Computed values

Compound & Symmetry & System & Functional & Result \\
\hline
GaAl5N3P3 & Cm & +0.5% biaxial strain in the (001) plane & PBEsol & d$_{max}$ from P to its first coordination shell 2.441 angstrom; out-of-plane strain normal to (001) -0.400 % \\
SrVCr2O7 & Pmmn & - & PBE+U & ΔE$_f$ -2.3 eV/atom \\
orthorhombic GeTiO$_3$ & Amm2, orthorhombic & - & GW (G0W0@PBE) & calculated min. direct gap 4.196 eV \\
Ag5Ti2F13 & C2/m & +1% biaxial strain in the (001) plane & PBEsol & lattice parameter along the a axis 11.35 angstrom; b-axis lattice constant 5.791 angstrom; c-axis lattice parameter 8.262 angstrom; mass density 5.421 g/cm³; average nearest-neighbour interatomic distance 2.060 angstrom; shortest Ag–neighbor distance in the first coordination shell 2.344 angstrom \\
monoclinic ordered SnS$_{0.6}$Se$_{1.4}$ & Cm, monoclinic & - & MACE-MPA-0+D3(BJ) (machine-learned potential) & volume 25 Å³/atom \\
trigonal Al$_2$CS & P3m1, trigonal & - & PBEsol & mass density 2.650 g/cm³; c-axis lattice parameter 6.026 angstrom \\
alpha-CsPbI$_3$ & - & at 2 GPa & PBEsol & calculated electronic band gap 0.8 eV \\
hexagonal IrCuAl$_6$ & P$\bar{6}$m2, hexagonal & at 2.5 GPa & PBEsol & volume 15 Å³/atom \\